r2SCAN+U predicts that FePO₄ (Pc) has an energy separation to the next valence band of the same spin of 0.00 eV.
r2SCAN+rVV10 gives C₄H₁₆Br₃CeO₄ (P1̄) an energy separation to the next valence band of the same spin of 0.00 eV and a splitting between the highest spin-up and highest spin-down valence states of 2.03 eV.
r²SCAN predicts that Na₂InCrS₄ (P2/m) has an energy separation to the next valence band of the same spin of 0.02 eV.
r2SCAN+rVV10 predicts that CaEuH₂I₂ (P4mm) has an energy separation to the next valence band of the same spin of 0.00 eV and a splitting between the highest spin-up and highest spin-down valence states of 2.44 eV.
r2SCAN+U gives Ba3Fe2TeO9 (P63mc) an energy separation to the next valence band of the same spin of 0.00 eV.
r²SCAN gives K₂EuBe₂F₈ (R3̄m) an energy separation to the next valence band of the same spin of 0.00 eV.
r2SCAN+U gives BaV₃O₈ (P2₁/m) an energy separation to the next valence band of the same spin of 0.00 eV.
r2SCAN+U+rVV10 gives BaMnCl4 (I41/amd) an energy separation to the next valence band of the same spin of 0.00 eV.
r2SCAN+rVV10 predicts that CsKEu₂Sb₂ (P4mm) has an energy separation to the next valence band of the same spin of 0.00 eV and a splitting between the highest spin-up and highest spin-down valence states of 1.06 eV.
r2SCAN+U predicts that AcCo4O8 (C2/m) has an energy separation to the next valence band of the same spin of 0.05 eV.
r²SCAN predicts that Ba2Ir3SbO12 (C2) has an energy separation to the next valence band of the same spin of 0.00 eV.
r2SCAN+U predicts that CaUNbO₆ (P3̄1c) has an energy separation to the next valence band of the same spin of 0.00 eV and a splitting between the highest spin-up and highest spin-down valence states of 1.26 eV.
r²SCAN predicts that Ag3IrO4 (P4122) has an energy separation to the next valence band of the same spin of 0.00 eV.
r2SCAN+U predicts that MoF₃ (Pm3̄m) has an energy separation to the next valence band of the same spin of 0.00 eV.
r2SCAN+U predicts that Fe2V3O8 (Cmc21) has an energy separation to the next valence band of the same spin of 0.02 eV.
r²SCAN gives KLi₃Cu₄F₁₂ (C2/m) an energy separation to the next valence band of the same spin of 0.16 eV.
r²SCAN gives GdBiO3 (Cm) an energy separation to the next valence band of the same spin of 0.01 eV.
r2SCAN+U gives Cu₂CoCrO₄ (P3̄m1) an energy separation to the next valence band of the same spin of 0.00 eV.
r²SCAN predicts that KAg₂PtF₈ (P1̄) has an energy separation to the next valence band of the same spin of 0.11 eV.
r2SCAN+U predicts that Na₃Yb₂CrO₆ (C2/m) has an energy separation to the next valence band of the same spin of 0.00 eV.
r2SCAN+U gives Mg₂NiO₃ (C2/m) an energy separation to the next valence band of the same spin of 0.00 eV.
r²SCAN gives MnPaP₂N₆ (C2/c) an energy separation to the next valence band of the same spin of 1.26 eV.
r²SCAN predicts that Ba2GaRuO6 (Fm-3m) has an energy separation to the next valence band of the same spin of 0.30 eV.
r2SCAN+U+rVV10 predicts that Rb₂HgFeBr₆ (C2/m) has an energy separation to the next valence band of the same spin of 0.10 eV.